Simulation summary

methylated amorphous SiO2 with 2.8 Si-CH3/nm² and 1.4 OH/nm² (model of SiOCH), bis(cyclopentadienyl)ruthenium adsorbed on a full inhibitor layer of acetic acid (bound by AcOH + OH* → C2H3O2* + H2O; 0.7 per nm²), 1.45 nm² of surface per supercell by transition-state theory on r2SCAN+rVV10 (remark: not checked against measurements; one patch of a glass that a learned potential made; the slab may have a lower form; with estimated vibrations) → activation energy for molecular desorption from the Arrhenius equation at 250 °C 0.46 eV, log10 of the frequency factor for molecular desorption in s⁻¹ at 250 °C 16.3, log10 of the rate coefficient for molecular desorption in s⁻¹ at 150 °C 10.8, log10 of the rate coefficient for molecular desorption in s⁻¹ at 250 °C 11.9, log10 of the rate coefficient for molecular desorption in s⁻¹ at 350 °C 12.6